Relaxed structures from a DFT study of Mg substituting for W at the (112)[1-10] symmetric tilt grain boundary in C11b WSi2

They can include metastable forms and reference structures, such as a clean host or a free molecule. Learned potentials proposed many of the starting structures, and made any amorphous part.

A periodic cell (1 Mg, 54 Si and 26 W atoms), relaxed in r2SCAN:
81
Lattice="9.6348 0 0 0 9.6348 0 4.8174 4.8174 11.7056" pbc="T T T"
Mg 0 0.003 0
W 3.217 0.002 0
W 6.418 0.002 0.001
W 0 3.219 0.001
W 3.225 3.228 0
W 6.408 3.228 0
W 0 6.42 0
W 3.226 6.411 0
W 6.409 6.412 0
Si 4.817 1.624 1.3
Si 1.651 1.654 1.297
Si 7.982 1.655 1.297
Si 1.621 4.819 1.3
Si 4.817 4.82 1.298
Si 8.013 4.82 1.3
Si 1.652 7.985 1.297
Si 4.817 8.016 1.3
Si 7.983 7.985 1.297
Si 3.214 3.217 2.622
Si 6.419 3.218 2.622
Si 9.634 3.219 2.616
Si 3.215 6.422 2.621
Si 6.42 6.423 2.621
Si 9.635 6.42 2.616
Si 3.216 9.637 2.616
Si 6.418 9.637 2.616
Si 9.635 9.637 2.637
W 1.609 1.612 3.899
W 4.817 1.61 3.908
W 8.025 1.612 3.899
W 4.817 4.82 3.913
W 8.027 4.82 3.908
W 11.242 4.82 3.908
W 1.609 8.028 3.899
W 4.817 8.03 3.908
W 8.025 8.028 3.899
Si 3.209 3.213 5.198
Si 6.424 3.213 5.198
Si 9.634 3.216 5.192
Si 3.21 6.427 5.198
Si 6.424 6.428 5.198
Si 9.635 6.424 5.192
Si 3.213 9.637 5.192
Si 6.421 9.637 5.192
Si 9.634 9.637 5.187
Si 4.817 4.82 6.519
Si 8.03 4.82 6.514
Si 11.238 4.82 6.514
Si 4.817 8.034 6.514
Si 8.027 8.029 6.508
Si 11.242 8.03 6.508
Si 4.817 11.241 6.514
Si 8.027 11.245 6.508
Si 11.242 11.244 6.508
W 9.635 3.213 7.798
W 6.427 6.43 7.807
W 9.634 6.427 7.798
W 12.842 6.429 7.807
W 3.21 9.637 7.798
W 6.424 9.637 7.798
W 9.635 9.637 7.793
W 6.426 12.846 7.807
W 12.842 12.845 7.807
Si 4.817 4.82 9.069
Si 8.034 4.82 9.09
Si 11.235 4.82 9.09
Si 4.817 8.037 9.09
Si 8.032 8.034 9.084
Si 11.236 8.035 9.085
Si 4.817 11.238 9.09
Si 8.032 11.239 9.085
Si 11.237 11.24 9.085
Si 9.634 6.441 10.406
Si 6.469 6.472 10.409
Si 12.8 6.472 10.409
Si 6.439 9.636 10.406
Si 9.634 9.637 10.408
Si 12.83 9.637 10.406
Si 6.47 12.802 10.409
Si 9.635 12.833 10.406
Si 12.8 12.803 10.409

A periodic cell (1 Mg, 112 Si and 55 W atoms), relaxed in r2SCAN with the first 20 atoms held:
168
Lattice="9.0838 0 0 4.5419 9.0292 0 0 0 28.2656" pbc="T T T"
W 1.135 0.499 0
W 5.677 0.499 0
W 5.677 5.014 0
W 10.219 5.014 0
Si 3.406 3.992 1.119
Si 7.948 3.992 1.119
Si 7.948 8.506 1.119
Si 12.49 8.506 1.119
Si 5.677 2.716 1.341
Si 10.219 2.716 1.341
Si 5.677 7.231 1.341
Si 10.219 7.231 1.341
Si 5.677 2.716 26.925
Si 10.219 2.716 26.925
Si 5.677 7.231 26.925
Si 10.219 7.231 26.925
Si 3.406 3.992 27.147
Si 7.948 3.992 27.147
Si 7.948 8.506 27.147
Si 12.49 8.506 27.147
W 3.406 1.677 2.203
W 7.948 1.678 2.204
W 3.406 6.193 2.204
W 7.948 6.192 2.205
Si 1.135 0.539 2.756
Si 5.677 0.539 2.756
Si 5.677 5.054 2.755
Si 10.219 5.054 2.756
Si 3.405 3.943 3.548
Si 7.947 3.943 3.55
Si 7.947 8.457 3.549
Si 12.489 8.458 3.549
W 5.676 2.805 4.085
W 10.218 2.805 4.085
W 5.676 7.32 4.086
W 10.218 7.32 4.086
Si 3.405 1.684 4.746
Si 7.947 1.685 4.748
Si 3.405 6.2 4.747
Si 7.947 6.199 4.748
Si 1.134 0.545 5.41
Si 5.677 0.545 5.41
Si 5.677 5.06 5.409
Si 10.217 5.06 5.409
W 3.405 3.945 6.087
W 7.947 3.945 6.09
W 7.947 8.459 6.088
W 12.489 8.46 6.089
Si 5.676 2.822 6.703
Si 10.218 2.822 6.703
Si 5.676 7.338 6.703
Si 10.217 7.338 6.703
Si 3.405 1.681 7.387
Si 7.947 1.687 7.401
Si 3.405 6.202 7.39
Si 7.947 6.2 7.396
W 1.133 0.563 8.005
W 5.676 0.563 8.005
W 5.675 5.079 8.002
W 10.218 5.078 8.002
Si 3.405 3.964 8.692
Si 7.947 3.966 8.698
Si 7.947 8.477 8.694
Si 12.489 8.48 8.697
Si 5.674 2.822 9.346
Si 10.219 2.822 9.346
Si 5.677 7.337 9.35
Si 10.216 7.338 9.35
W 3.405 1.689 9.999
W 7.946 1.699 10.01
W 3.405 6.214 9.993
W 7.947 6.22 10.004
Si 1.131 0.557 10.567
Si 5.679 0.557 10.567
Si 5.685 5.079 10.564
Si 10.209 5.079 10.564
Si 3.405 3.966 11.316
Si 7.947 3.98 11.366
Si 7.947 8.469 11.356
Si 12.488 8.476 11.368
W 5.687 2.817 11.864
W 10.207 2.817 11.864
W 5.681 7.341 11.891
W 10.212 7.341 11.89
Si 3.405 1.742 12.665
Si 3.405 6.312 12.722
Si 7.947 1.78 12.781
Si 7.947 6.284 12.784
Si 1.14 0.518 13.014
Si 5.67 0.519 13.014
Si 5.707 5.03 13.023
Si 10.188 5.03 13.022
Mg 3.406 3.925 14.133
W 7.947 3.976 14.133
W 7.946 8.503 14.133
W 12.489 8.502 14.133
Si 5.707 5.03 15.244
Si 10.188 5.03 15.244
Si 1.14 0.519 15.253
Si 5.67 0.519 15.253
Si 7.947 1.78 15.484
Si 3.406 6.311 15.545
Si 7.947 6.285 15.482
Si 3.405 1.742 15.601
W 5.687 2.817 16.402
W 10.207 2.817 16.403
W 5.682 7.341 16.376
W 10.213 7.341 16.376
Si 3.405 3.967 16.949
Si 7.947 3.98 16.9
Si 7.947 8.469 16.911
Si 12.489 8.476 16.899
Si 1.132 0.557 17.699
Si 5.679 0.557 17.699
Si 5.686 5.079 17.702
Si 10.209 5.08 17.702
W 3.406 1.689 18.267
W 7.947 1.699 18.256
W 3.405 6.214 18.273
W 7.947 6.22 18.262
Si 5.675 2.823 18.92
Si 10.219 2.823 18.92
Si 5.678 7.338 18.917
Si 10.216 7.338 18.917
Si 3.405 3.964 19.574
Si 7.947 3.966 19.568
Si 7.947 8.477 19.572
Si 12.489 8.48 19.569
W 1.134 0.563 20.261
W 5.677 0.563 20.261
W 5.676 5.079 20.264
W 10.219 5.079 20.264
Si 3.405 1.682 20.88
Si 7.947 1.687 20.865
Si 3.405 6.202 20.876
Si 7.947 6.2 20.871
Si 5.676 2.822 21.563
Si 10.218 2.822 21.563
Si 5.677 7.339 21.563
Si 10.218 7.338 21.563
W 3.405 3.945 22.179
W 7.947 3.945 22.176
W 7.947 8.46 22.178
W 12.489 8.461 22.177
Si 1.134 0.545 22.856
Si 5.677 0.545 22.856
Si 5.677 5.06 22.857
Si 10.218 5.06 22.857
Si 3.406 1.684 23.52
Si 7.948 1.685 23.518
Si 3.406 6.2 23.519
Si 7.948 6.199 23.518
W 5.676 2.806 24.181
W 10.219 2.806 24.181
W 5.677 7.32 24.18
W 10.219 7.321 24.18
Si 3.406 3.943 24.718
Si 7.948 3.943 24.716
Si 7.948 8.457 24.717
Si 12.489 8.458 24.717
Si 1.135 0.539 25.51
Si 5.677 0.539 25.51
Si 5.677 5.054 25.51
Si 10.219 5.054 25.51
W 3.406 1.678 26.063
W 7.948 1.678 26.062
W 3.406 6.193 26.062
W 7.948 6.192 26.061

A periodic cell (1 Mg, 112 Si and 55 W atoms), relaxed in r2SCAN with the first 20 atoms held:
168
Lattice="9.0838 0 0 4.5419 9.0292 0 0 0 28.2656" pbc="T T T"
W 1.135 0.499 0
W 5.677 0.499 0
W 5.677 5.014 0
W 10.219 5.014 0
Si 3.406 3.992 1.119
Si 7.948 3.992 1.119
Si 7.948 8.506 1.119
Si 12.49 8.506 1.119
Si 5.677 2.716 1.341
Si 10.219 2.716 1.341
Si 5.677 7.231 1.341
Si 10.219 7.231 1.341
Si 5.677 2.716 26.925
Si 10.219 2.716 26.925
Si 5.677 7.231 26.925
Si 10.219 7.231 26.925
Si 3.406 3.992 27.147
Si 7.948 3.992 27.147
Si 7.948 8.506 27.147
Si 12.49 8.506 27.147
W 3.406 1.678 2.215
W 7.948 1.678 2.215
W 3.407 6.192 2.214
W 7.948 6.192 2.214
Si 1.135 0.541 2.759
Si 5.677 0.541 2.761
Si 5.677 5.057 2.759
Si 10.219 5.058 2.761
Si 3.406 3.945 3.556
Si 7.948 3.945 3.556
Si 7.948 8.459 3.557
Si 12.49 8.459 3.557
W 5.677 2.81 4.104
W 10.219 2.81 4.103
W 5.677 7.325 4.101
W 10.219 7.325 4.102
Si 3.406 1.689 4.756
Si 7.948 1.689 4.756
Si 3.404 6.205 4.757
Si 7.95 6.205 4.757
Si 1.135 0.548 5.42
Si 5.677 0.55 5.424
Si 5.677 5.064 5.417
Si 10.219 5.065 5.424
W 3.405 3.954 6.108
W 7.948 3.954 6.108
W 7.955 8.468 6.112
W 12.482 8.467 6.112
Si 5.677 2.835 6.715
Si 10.219 2.833 6.716
Si 5.677 7.346 6.709
Si 10.219 7.346 6.72
Si 3.402 1.694 7.407
Si 7.952 1.694 7.407
Si 3.409 6.208 7.409
Si 7.945 6.209 7.41
W 1.135 0.566 8.018
W 5.677 5.093 8.023
W 5.677 0.588 8.056
W 10.219 5.081 8.053
Si 3.407 3.975 8.709
Si 7.947 3.975 8.708
Si 7.942 8.488 8.71
Si 12.495 8.488 8.71
Si 10.219 2.799 9.332
Si 5.677 2.845 9.37
Si 5.677 7.351 9.366
Si 10.219 7.353 9.379
W 3.396 6.221 10.036
W 7.957 6.221 10.035
W 3.382 1.728 10.05
W 7.972 1.729 10.05
Si 1.135 0.57 10.578
Si 5.677 0.587 10.595
Si 5.677 5.087 10.569
Si 10.218 5.117 10.601
Si 3.451 3.988 11.386
Si 7.902 3.988 11.386
Si 7.941 8.498 11.379
Si 12.496 8.498 11.379
W 5.676 2.841 11.904
W 5.677 7.334 11.896
W 10.218 7.378 11.92
Mg 10.218 2.785 12.091
Si 3.492 1.783 12.811
Si 7.86 1.783 12.811
Si 3.409 6.322 12.801
Si 7.944 6.322 12.802
Si 1.135 0.429 13.032
Si 5.676 0.525 13.035
Si 5.676 5.048 13.005
Si 10.218 5.13 13.019
W 3.453 4.033 14.103
W 7.899 4.033 14.104
W 7.946 8.537 14.136
W 12.49 8.538 14.136
Si 10.218 5.027 15.241
Si 1.134 0.537 15.264
Si 5.676 0.521 15.274
Si 5.676 5.028 15.252
Si 3.407 1.806 15.481
Si 7.946 1.806 15.481
Si 3.406 6.318 15.476
Si 7.946 6.318 15.476
W 10.218 2.834 16.34
W 10.218 7.346 16.348
W 5.676 2.831 16.355
W 5.676 7.351 16.35
Si 3.409 3.974 16.899
Si 7.942 3.974 16.899
Si 7.945 8.486 16.898
Si 12.491 8.486 16.899
Si 1.134 0.567 17.696
Si 5.676 0.567 17.697
Si 5.676 5.089 17.691
Si 10.218 5.085 17.687
W 3.404 1.708 18.233
W 7.948 1.708 18.232
W 3.404 6.221 18.232
W 7.949 6.221 18.232
Si 5.676 2.828 18.899
Si 10.218 2.826 18.894
Si 5.676 7.342 18.896
Si 10.218 7.341 18.895
Si 3.405 3.968 19.558
Si 7.947 3.968 19.558
Si 7.947 8.482 19.558
Si 12.49 8.482 19.559
W 1.134 0.567 20.241
W 5.676 0.568 20.24
W 5.676 5.083 20.24
W 10.218 5.081 20.237
Si 3.405 1.687 20.854
Si 7.947 1.687 20.854
Si 3.405 6.202 20.854
Si 7.947 6.202 20.854
Si 10.218 2.826 21.549
Si 5.676 7.341 21.549
Si 10.218 7.34 21.549
Si 5.676 2.826 21.55
W 3.405 3.947 22.161
W 7.947 3.947 22.161
W 7.948 8.461 22.161
W 12.489 8.461 22.161
Si 1.135 0.545 22.844
Si 5.677 0.545 22.845
Si 5.677 5.061 22.844
Si 10.219 5.06 22.843
Si 3.406 1.686 23.507
Si 7.948 1.686 23.508
Si 3.406 6.201 23.507
Si 7.948 6.201 23.507
W 5.677 2.807 24.168
W 10.219 2.807 24.167
W 5.677 7.321 24.168
W 10.219 7.321 24.168
Si 3.406 3.943 24.709
Si 7.948 3.943 24.709
Si 7.948 8.457 24.709
Si 12.489 8.457 24.709
Si 1.135 0.541 25.502
Si 5.677 0.54 25.502
Si 5.677 5.055 25.502
Si 10.219 5.055 25.502
W 3.406 1.677 26.054
W 7.948 1.677 26.054
W 3.406 6.192 26.054
W 7.948 6.192 26.054

A slab (1 Mg, 112 Si and 55 W atoms), relaxed in r2SCAN with the first 20 atoms held:
168
Lattice="9.0838 0 0 4.5419 9.0292 0 0 0 40.47" pbc="T T F"
Si 5.676 2.762 17.906
Si 10.218 2.762 17.906
Si 5.676 7.276 17.906
Si 10.218 7.276 17.906
Si 3.405 4.038 18.129
Si 7.947 4.038 18.129
Si 7.947 8.552 18.129
Si 12.489 8.552 18.129
W 1.134 0.542 19.252
W 5.676 0.542 19.252
W 5.676 5.057 19.252
W 10.218 5.057 19.252
Si 3.405 4.036 20.371
Si 7.947 4.036 20.371
Si 7.947 8.551 20.371
Si 12.489 8.551 20.371
Si 5.676 2.761 20.596
Si 10.218 2.761 20.596
Si 5.676 7.275 20.596
Si 10.218 7.275 20.596
Si 3.405 2.213 6.502
Si 7.947 2.213 6.502
Si 3.405 6.728 6.502
Si 7.947 6.728 6.502
W 5.676 2.813 7.375
W 10.218 2.813 7.375
W 5.676 7.327 7.375
W 10.218 7.327 7.375
Si 3.405 4.01 7.986
Si 7.947 4.01 7.986
Si 7.947 8.525 7.986
Si 12.489 8.525 7.986
Si 1.134 0.601 8.485
Si 5.676 0.601 8.485
Si 5.676 5.115 8.485
Si 10.218 5.115 8.485
W 3.405 1.74 9.262
W 7.947 1.74 9.262
W 3.405 6.254 9.262
W 7.947 6.254 9.262
Si 5.676 2.853 9.886
Si 10.218 2.853 9.886
Si 5.676 7.367 9.886
Si 10.218 7.367 9.886
Si 3.405 3.996 10.537
Si 7.947 3.996 10.537
Si 7.947 8.51 10.537
Si 12.489 8.51 10.537
W 1.134 0.605 11.21
W 5.676 0.605 11.21
W 5.676 5.119 11.21
W 10.218 5.119 11.21
Si 3.405 1.728 11.841
Si 7.947 1.728 11.841
Si 3.405 6.243 11.841
Si 7.947 6.243 11.841
Si 5.676 2.862 12.528
Si 10.218 2.862 12.528
Si 5.676 7.376 12.528
Si 10.218 7.376 12.528
W 3.405 3.992 13.151
W 7.947 3.992 13.151
W 7.947 8.507 13.151
W 12.489 8.507 13.151
Si 1.134 0.593 13.814
Si 5.676 0.593 13.814
Si 5.676 5.108 13.814
Si 10.218 5.108 13.814
Si 3.405 1.728 14.492
Si 7.947 1.728 14.492
Si 3.405 6.243 14.492
Si 7.947 6.243 14.492
W 5.676 2.853 15.15
W 10.218 2.853 15.15
W 5.676 7.368 15.15
W 10.218 7.368 15.15
Si 3.405 3.989 15.692
Si 7.947 3.989 15.692
Si 7.947 8.503 15.692
Si 12.489 8.503 15.692
Si 1.134 0.586 16.48
Si 5.676 0.586 16.481
Si 5.676 5.101 16.48
Si 10.218 5.101 16.48
W 3.405 1.722 17.039
W 7.947 1.722 17.039
W 3.405 6.237 17.039
W 7.947 6.237 17.039
W 3.405 1.722 21.462
W 7.947 1.721 21.463
W 3.405 6.236 21.464
W 7.947 6.236 21.463
Si 1.134 0.585 22.018
Si 5.676 0.585 22.018
Si 5.676 5.1 22.018
Si 10.218 5.1 22.018
Si 3.405 3.988 22.809
Si 7.947 3.987 22.808
Si 7.947 8.502 22.807
Si 12.489 8.501 22.809
W 5.676 2.852 23.351
W 10.218 2.852 23.351
W 5.677 7.366 23.35
W 10.217 7.366 23.35
Si 3.405 1.73 24.007
Si 7.947 1.73 24.011
Si 3.405 6.246 24.012
Si 7.947 6.244 24.009
Si 1.133 0.592 24.684
Si 5.676 0.592 24.684
Si 5.676 5.107 24.683
Si 10.218 5.107 24.684
W 3.405 3.994 25.354
W 7.947 3.992 25.354
W 7.947 8.506 25.351
W 12.489 8.506 25.353
Si 5.675 2.87 25.974
Si 10.218 2.87 25.974
Si 5.674 7.386 25.976
Si 10.219 7.386 25.976
Si 3.405 1.731 26.648
Si 7.946 1.732 26.663
Si 3.405 6.245 26.662
Si 7.947 6.246 26.653
W 1.126 0.612 27.289
W 5.684 0.612 27.289
W 5.674 5.128 27.291
W 10.219 5.128 27.291
Si 3.405 4.008 27.974
Si 7.947 4.003 27.95
Si 7.947 8.519 27.952
Si 12.489 8.52 27.962
Si 5.668 2.866 28.62
Si 10.226 2.866 28.62
Si 5.677 7.379 28.617
Si 10.216 7.379 28.617
W 3.405 1.732 29.225
W 7.947 6.254 29.245
W 7.947 1.755 29.28
W 3.405 6.258 29.285
Si 1.133 0.619 29.932
Si 5.677 0.619 29.932
Si 5.674 5.137 29.933
Si 10.22 5.137 29.933
Si 3.405 3.984 30.623
Si 7.947 3.997 30.569
Si 7.947 8.498 30.572
Si 12.489 8.525 30.596
W 5.635 2.876 31.208
W 10.258 2.876 31.208
W 5.666 7.393 31.196
W 10.228 7.393 31.196
Si 3.405 1.71 31.813
Si 7.946 1.754 31.984
Si 3.404 6.309 31.981
Si 7.947 6.271 31.951
Si 1.156 0.674 32.546
Si 5.654 0.673 32.546
Si 5.729 5.154 32.511
Si 10.164 5.154 32.511
W 7.947 3.974 33.042
W 7.947 8.472 33.075
W 12.489 8.506 33.093
Mg 3.405 4.168 33.696
Si 5.788 3.231 33.948
Si 10.106 3.231 33.948
Si 5.673 7.801 33.914
Si 10.221 7.8 33.913

A slab (1 Mg, 112 Si and 55 W atoms), relaxed in r2SCAN with the first 20 atoms held:
168
Lattice="9.0838 0 0 4.5419 9.0292 0 0 0 40.47" pbc="T T F"
Si 5.676 2.762 17.906
Si 10.218 2.762 17.906
Si 5.676 7.276 17.906
Si 10.218 7.276 17.906
Si 3.405 4.038 18.129
Si 7.947 4.038 18.129
Si 7.947 8.552 18.129
Si 12.489 8.552 18.129
W 1.134 0.542 19.252
W 5.676 0.542 19.252
W 5.676 5.057 19.252
W 10.218 5.057 19.252
Si 3.405 4.036 20.371
Si 7.947 4.036 20.371
Si 7.947 8.551 20.371
Si 12.489 8.551 20.371
Si 5.676 2.761 20.596
Si 10.218 2.761 20.596
Si 5.676 7.275 20.596
Si 10.218 7.275 20.596
Mg 5.676 5.01 5.748
Si 3.418 2.287 6.442
Si 7.933 2.288 6.441
Si 3.391 6.741 6.5
Si 7.96 6.741 6.5
W 5.675 2.807 7.364
W 10.217 2.814 7.363
W 10.217 7.328 7.37
W 5.676 7.35 7.392
Si 3.388 4.012 8.001
Si 7.963 4.012 8.001
Si 7.935 8.528 7.987
Si 12.501 8.528 7.987
Si 1.133 0.621 8.496
Si 5.676 0.593 8.486
Si 5.676 5.117 8.532
Si 10.217 5.115 8.49
W 3.402 1.742 9.259
W 7.95 1.743 9.259
W 3.406 6.254 9.252
W 7.946 6.254 9.252
Si 5.676 2.849 9.878
Si 10.218 2.855 9.882
Si 5.676 7.37 9.895
Si 10.218 7.367 9.88
Si 3.405 3.993 10.544
Si 7.947 3.993 10.544
Si 7.951 8.513 10.541
Si 12.485 8.513 10.542
W 1.134 0.604 11.208
W 5.676 0.597 11.213
W 5.676 5.118 11.213
W 10.218 5.121 11.207
Si 3.408 1.727 11.834
Si 7.944 1.727 11.834
Si 3.405 6.243 11.841
Si 7.947 6.243 11.841
Si 5.676 2.86 12.527
Si 10.218 2.861 12.529
Si 5.676 7.377 12.53
Si 10.218 7.378 12.526
W 3.405 3.991 13.15
W 7.947 3.991 13.15
W 7.944 8.505 13.151
W 12.491 8.505 13.151
Si 1.134 0.592 13.814
Si 5.676 0.592 13.813
Si 5.676 5.106 13.816
Si 10.218 5.107 13.813
Si 3.405 1.727 14.491
Si 7.947 1.727 14.491
Si 3.405 6.243 14.491
Si 7.947 6.243 14.491
W 5.676 2.852 15.149
W 10.218 2.852 15.149
W 10.218 7.368 15.149
W 5.676 7.367 15.152
Si 3.405 3.988 15.692
Si 7.947 3.988 15.692
Si 7.947 8.503 15.692
Si 12.489 8.503 15.692
Si 1.134 0.586 16.481
Si 5.676 0.586 16.481
Si 5.676 5.101 16.481
Si 10.218 5.1 16.48
W 3.405 1.722 17.039
W 7.947 1.722 17.039
W 3.405 6.237 17.038
W 7.948 6.237 17.038
W 3.405 1.722 21.462
W 7.947 1.721 21.463
W 3.405 6.237 21.464
W 7.947 6.237 21.463
Si 1.134 0.585 22.018
Si 5.676 0.585 22.018
Si 5.676 5.099 22.018
Si 10.218 5.099 22.018
Si 3.405 3.988 22.81
Si 7.946 3.986 22.808
Si 7.947 8.502 22.807
Si 12.488 8.501 22.809
W 5.676 2.851 23.35
W 10.217 2.851 23.35
W 5.676 7.366 23.35
W 10.217 7.366 23.35
Si 3.404 1.73 24.006
Si 7.946 1.729 24.012
Si 3.405 6.246 24.014
Si 7.946 6.244 24.009
Si 1.132 0.592 24.684
Si 5.676 0.592 24.684
Si 5.675 5.107 24.682
Si 10.217 5.107 24.682
W 3.404 3.993 25.353
W 7.946 3.992 25.354
W 7.946 8.505 25.35
W 12.488 8.505 25.355
Si 5.674 2.869 25.973
Si 10.218 2.869 25.973
Si 5.673 7.386 25.976
Si 10.219 7.386 25.976
Si 3.404 1.73 26.646
Si 7.946 1.732 26.667
Si 3.404 6.244 26.667
Si 7.946 6.246 26.651
W 1.122 0.608 27.288
W 5.686 0.608 27.288
W 5.673 5.129 27.29
W 10.219 5.129 27.29
Si 3.404 4.01 27.98
Si 7.946 4.003 27.953
Si 7.946 8.521 27.952
Si 12.488 8.521 27.968
Si 5.664 2.865 28.609
Si 10.227 2.865 28.608
Si 5.674 7.381 28.622
Si 10.217 7.381 28.622
W 3.404 1.728 29.212
W 7.946 6.256 29.246
W 7.946 1.758 29.287
W 3.404 6.259 29.302
Si 1.13 0.613 29.932
Si 5.678 0.613 29.933
Si 5.678 5.144 29.921
Si 10.214 5.144 29.921
Si 7.946 4.005 30.577
Si 7.946 8.504 30.57
Si 12.488 8.518 30.617
Si 3.404 3.991 30.651
W 5.628 2.875 31.188
W 10.264 2.875 31.188
W 5.668 7.389 31.2
W 10.223 7.389 31.2
Si 3.404 1.715 31.802
Si 7.946 1.787 32.022
Si 3.404 6.266 32.05
Si 7.946 6.291 31.952
Si 5.642 5.088 32.471
Si 10.248 5.088 32.47
Si 1.166 0.693 32.558
Si 5.644 0.694 32.559
W 7.945 4.035 33.064
W 7.947 8.483 33.073
W 12.489 8.51 33.102
Si 5.84 3.038 33.805
Si 10.049 3.036 33.806
Si 5.678 7.837 33.933
Si 10.216 7.836 33.931

A slab (112 Si and 56 W atoms), relaxed in r2SCAN with the first 20 atoms held:
168
Lattice="9.0838 0 0 4.5419 9.0292 0 0 0 40.47" pbc="T T F"
Si 5.676 2.762 17.906
Si 10.218 2.762 17.906
Si 5.676 7.276 17.906
Si 10.218 7.276 17.906
Si 3.405 4.038 18.129
Si 7.947 4.038 18.129
Si 7.947 8.552 18.129
Si 12.489 8.552 18.129
W 1.134 0.542 19.252
W 5.676 0.542 19.252
W 5.676 5.057 19.252
W 10.218 5.057 19.252
Si 3.405 4.036 20.371
Si 7.947 4.036 20.371
Si 7.947 8.551 20.371
Si 12.489 8.551 20.371
Si 5.676 2.761 20.596
Si 10.218 2.761 20.596
Si 5.676 7.275 20.596
Si 10.218 7.275 20.596
W 5.672 5.195 6.126
Si 3.423 2.105 6.548
Si 7.929 2.112 6.544
Si 3.38 6.427 6.458
Si 7.971 6.427 6.46
W 10.218 2.831 7.352
W 5.676 2.908 7.365
W 10.218 7.314 7.375
W 5.676 7.234 7.482
Si 3.375 4.082 7.848
Si 7.979 4.08 7.856
Si 7.939 8.466 7.902
Si 12.497 8.465 7.904
Si 1.133 0.622 8.432
Si 5.677 0.579 8.482
Si 10.219 5.116 8.511
Si 5.676 5.079 8.698
W 3.412 1.739 9.238
W 7.941 1.74 9.238
W 3.415 6.251 9.268
W 7.937 6.251 9.268
Si 5.676 2.834 9.891
Si 10.219 2.851 9.866
Si 10.218 7.373 9.875
Si 5.677 7.362 9.969
Si 3.4 3.988 10.52
Si 7.952 3.988 10.521
Si 7.951 8.529 10.506
Si 12.486 8.529 10.507
W 1.135 0.609 11.197
W 5.676 0.592 11.218
W 10.218 5.12 11.2
W 5.676 5.109 11.251
Si 3.409 1.723 11.832
Si 7.944 1.722 11.832
Si 3.401 6.242 11.849
Si 7.951 6.243 11.849
Si 5.676 2.853 12.534
Si 10.218 2.863 12.524
Si 5.676 7.379 12.548
Si 10.218 7.379 12.522
W 3.402 3.988 13.149
W 7.95 3.988 13.149
W 7.944 8.505 13.149
W 12.492 8.505 13.149
Si 1.134 0.595 13.81
Si 5.676 0.589 13.813
Si 5.676 5.101 13.833
Si 10.218 5.104 13.812
Si 3.405 1.727 14.489
Si 7.947 1.727 14.489
Si 3.405 6.242 14.492
Si 7.948 6.242 14.492
W 10.218 2.851 15.149
W 10.218 7.366 15.148
W 5.676 2.849 15.155
W 5.676 7.367 15.159
Si 3.405 3.987 15.691
Si 7.948 3.987 15.691
Si 7.948 8.503 15.691
Si 12.488 8.503 15.691
Si 1.134 0.586 16.481
Si 5.676 0.584 16.482
Si 5.676 5.099 16.485
Si 10.218 5.099 16.479
W 3.405 1.722 17.04
W 7.947 1.722 17.04
W 3.404 6.237 17.039
W 7.949 6.237 17.039
W 3.405 1.721 21.462
W 7.947 1.721 21.463
W 3.405 6.236 21.465
W 7.947 6.236 21.463
Si 1.134 0.584 22.017
Si 5.676 0.584 22.018
Si 5.676 5.099 22.018
Si 10.218 5.099 22.018
Si 3.405 3.987 22.81
Si 7.947 3.985 22.808
Si 7.947 8.501 22.807
Si 12.489 8.5 22.809
W 5.676 2.85 23.35
W 10.217 2.85 23.35
W 5.677 7.365 23.35
W 10.217 7.365 23.35
Si 3.405 1.729 24.007
Si 7.947 1.728 24.012
Si 3.405 6.245 24.014
Si 7.947 6.243 24.009
Si 1.133 0.59 24.684
Si 5.677 0.59 24.684
Si 5.676 5.106 24.682
Si 10.218 5.106 24.682
W 3.405 3.992 25.353
W 7.947 3.99 25.354
W 7.947 8.504 25.351
W 12.488 8.503 25.355
Si 5.675 2.868 25.973
Si 10.219 2.868 25.973
Si 5.673 7.384 25.977
Si 10.22 7.384 25.977
Si 3.405 1.728 26.646
Si 7.946 1.731 26.667
Si 3.405 6.242 26.667
Si 7.947 6.244 26.651
W 1.122 0.606 27.288
W 5.687 0.606 27.288
W 5.674 5.127 27.29
W 10.219 5.127 27.29
Si 3.405 4.008 27.98
Si 7.947 4 27.953
Si 7.947 8.519 27.952
Si 12.489 8.519 27.968
Si 5.665 2.863 28.609
Si 10.228 2.863 28.609
Si 5.675 7.378 28.622
Si 10.218 7.378 28.622
W 3.405 1.725 29.212
W 7.947 6.253 29.246
W 7.947 1.755 29.288
W 3.405 6.256 29.302
Si 1.131 0.61 29.933
Si 5.678 0.61 29.933
Si 5.679 5.141 29.921
Si 10.215 5.141 29.921
Si 7.947 4.003 30.577
Si 7.947 8.502 30.57
Si 12.488 8.516 30.617
Si 3.405 3.988 30.651
W 5.629 2.872 31.189
W 10.265 2.872 31.188
W 5.669 7.386 31.2
W 10.224 7.386 31.2
Si 3.405 1.712 31.802
Si 7.947 1.784 32.022
Si 3.406 6.264 32.05
Si 7.946 6.288 31.953
Si 5.645 5.085 32.471
Si 10.25 5.085 32.471
Si 1.166 0.691 32.558
Si 5.644 0.691 32.56
W 7.947 4.032 33.064
W 7.947 8.481 33.074
W 12.489 8.508 33.103
Si 5.845 3.031 33.806
Si 10.053 3.038 33.806
Si 5.678 7.835 33.933
Si 10.216 7.832 33.931
